PBE+D4 predicts that InGaC3N6 in R3c has a hole mass (harmonic mean over directions) of 1.922 m_e.